Simulation summary

At the ωB97M-V//r2SCAN+rVV10 level, the reaction [C7H17NO2Si]H* + MoO2Cl2 → [C7H17NO2Si]MoO2Cl* + HCl at a full inhibitor layer of (3-aminopropyl)triethoxysilane (bound by APTES + H* → SiC7H18NO2* + C2H6O; 1.4 per nm²) on amorphous SiO2 with 4.1 OH per nm² (1.45 nm² cell) (remark: not checked against measurements; one patch of a glass that a learned potential made; the slab has a lower form) shows a transition-state energy relative to the separated reactants of 0.49 eV, an E_TS − E_IS, with the adsorbed state as initial state (IS) of 1.51 eV, a reaction energy to the adsorbed products, relative to the separated reactants of -0.06 eV and an overall reaction energy, separated reactants to separated products of 0.28 eV. According to DFT-r2SCAN, an O atom (bonded to 2 In and 1 Zn; 2.70 Å from the defect) at interstitial H (charge -1; as H on metal; nearest metals In at 2.0 Å, In at 2.0 Å, Zn at 2.4 Å, Zn at 2.9 Å and In at 3.1 Å) in low-density amorphous InGaZnO₄ (5.53 g/cm³) (remark: such values missed their lab check; a learned potential made the glass; usually not the lowest form at this charge) has a nuclear quadrupole coupling constant C_Q of ¹⁷O of 4.56 MHz and a quadrupolar asymmetry parameter η_Q of 0.43. At the r2SCAN+rVV10 level, a free-standing (111) slab of polar orthorhombic (Pca21) HfO₂ with 3 cation layers (polar axis along c, 1×2 supercell, 1 O²⁻ transferred from the negative to the positive surface per 90 Å²) (remark: not checked against measurements) shows a mean d(M–O_2c) at the P⁻ surface of 2.00 Å, a ⟨q_Bader⟩ of O bound to 2 cations at the P− face of -1.27 e, a mean d(M–O_3c) at the P⁻ surface of 2.15 Å, a ⟨q_Bader⟩ of O bound to 3 cations at the P− face of -1.33 e, a mean d(M–O_4c) at the P⁻ surface of 2.17 Å and a ⟨q_Bader⟩ of O bound to 4 cations at the P− face of -1.34 e. At the DFT-r2SCAN level, an O atom (bonded to 1 In, 1 Ga and 1 Zn; 3.39 Å from the defect) at interstitial H (charge +1; as a hydroxyl; nearest metals Zn at 2.3 Å, Zn at 2.3 Å, In at 2.6 Å, In at 2.9 Å and In at 3.0 Å) in a-In–Ga–Zn–O with cation ratio In:Ga:Zn = 3:1:2 (remark: not checked against measurements; a learned potential made the glass; without the cell's charged background, about 0.2 eV higher per unit of positive charge; with the core hole its sign may differ) shows an initial-state O 1s core-level shift (CLS) from the mean O binding energy in the defect-free film of 0.30 eV and a defect-induced initial-state shift in the O 1s binding energy of the same atom of 0.08 eV. According to r2SCAN + T-matrix and Boltzmann transport, the Liᵢ defect in diamond (carbon) ([defect] = 1×10²⁰ cm⁻³, q = +1, ignoring scattering from mobile carriers) (remark: this method missed its lab check on dopants that give free carriers) has a κ_L at 200 K of 2960 W/mK, a κ_L at 400 K of 892 W/mK and a κ_L at 600 K of 619 W/mK. According to CCSD(T)//PBE0-D3(BJ), the gas-phase reaction ZrMe3 → ZrMe2 + Me (remark: not checked against measurements; a ground state's spin is unsure) has a bond-breaking enthalpy at 298 K of 309.7 kJ/mol. At the rev-vdW-DF2//r2SCAN+rVV10 level, HfCl4 adsorbed on a full inhibitor layer of aniline (bound by aniline → C6H6N* + ½ H2; 4.3 per nm²), less one molecule per cell, on bare (110) face of NiAl (0.92 nm² supercell) (remark: not checked against measurements) shows an energy change on adsorption of the intact molecule (negative if bound) of -0.53 eV. At the r2SCAN ΔSCF on r2SCAN+rVV10 geometries level, a surface Si atom (bonded to H and 2 Si, and to C of the adsorbate; 0.1 Å above the adsorbate-free surface's top heavy atom) beside reacted acetic acid (inserted into a surface Si-Si bond) on dimerized Si(100) (2×1) with a monolayer of H, one on each dimer atom (coverage = 0.85/nm2) (remark: other products may be lower) shows an E_B(Si 2p3/2) (adsorbate-free surface E_vac = 0, calibrated to one experimental line) of 104.32 eV, a Si 2p3/2 binding energy shift relative to the substrate peak of 0.47 eV, a Si 2p3/2 core-level shift excluding final-state screening, relative to the same line of the substrate of 0.01 eV and a final-state relaxation term in BE(Si 2p3/2) − BE(substrate Si 2p3/2) of 0.46 eV. At the optB88-vdW//rev-vdW-DF2 level, the reaction Ru(cyclo[CCHCHCHCHCH])(tmm)* → Ru(tmm)* + cyclo[CCHCHCHCHCH]* on Ru(0001) (tmm: trimethylenemethane) (remark: the same calculation in rev-vdW-DF2 missed its lab check) shows an energy barrier for the surface reaction from the adsorbed initial state of 0.77 eV. At the harmonic transition-state theory on optB88-vdW//rev-vdW-DF2 level, HCO* -> CH* + O* on PtSi(011) with Si termination, in the b < a < c setting (remark: the same calculation in rev-vdW-DF2 missed its lab check on barriers; the surface itself rearranges) shows a log10 of the backward rate constant in site⁻¹ s⁻¹ at 300 °C and unit coverages of 3.1. According to r2SCAN on r2SCAN+rVV10 geometries, reacted SiMe2Cl2 (split into C2H6ClSi (on Cu) and Cl (on Cu)) on bare Cu(111) (coverage 1.14 per nm²) (remark: other products may be lower) has a WF after adsorption of 4.53 eV.